{"formula": "ordered GeSe0.25S0.75", "sg": "P-1", "case": "iridium substitutional on germanium (IrGe), an ordered alloy, on the 2i site with 2 S + 1 Se neighbours at a mean 2.48 Å", "xc": "HSE", "remark": "spin-orbit coupling matters here, and is left out; less sure for a partly filled d or f shell; a charge may not be stable", "(1+/0) defect level above the top of the valence band [eV]": 0.72, "(1+/0) defect level below the bottom of the conduction band [eV]": 0.92, "(0/1-) defect level above the top of the valence band [eV]": 0.79, "(0/1-) defect level below the bottom of the conduction band [eV]": 0.84, "(1-/2-) defect level above the top of the valence band [eV]": 1.23, "(1-/2-) defect level below the bottom of the conduction band [eV]": 0.41}
{"formula": "Al2MgO4 spinel", "case": "palladium substitutional on aluminum (PdAl)", "xc": "HSE", "remark": "less sure for a partly filled d or f shell; the host's gap may be too narrow", "(1+/0) defect level above the top of the valence band [eV]": 2.99, "(1+/0) defect level below the bottom of the conduction band [eV]": 4.20, "(0/1-) defect level above the top of the valence band [eV]": 3.76, "(0/1-) defect level below the bottom of the conduction band [eV]": 3.43, "(1-/2-) defect level above the top of the valence band [eV]": 5.57, "(1-/2-) defect level below the bottom of the conduction band [eV]": 1.62}